First-principles data

Al(CH₃)₃* → Al(CH₃)₂* + CH₃* over Al₃Sc(111) terminated by Al and Sc, cyclopentadienyl precoverage 3.0 nm⁻², surface cell area 2.03 nm² by rev-vdW-DF2 (remark: the surface itself rearranges; may include a further rebuilding of the surface) -> Al-C distance in the transition state (breaking bond) 2.35 Å, magnitude of the transition state's imaginary frequency (rigid slab) 44 cm-1, net Bader charge on the adsorbate in the transition state -0.83 e, zero-point correction to the forward barrier 0.02 eV
adsorbate-free Pt(111), C atom (bonded to 2 O and C) of intact adsorbed acetic acid, at a coverage of 0.94/nm² by r2SCAN ΔSCF on r2SCAN+rVV10 geometries -> core-level C 1s binding energy (from the Fermi level, calibrated to one measured line) 287.77 eV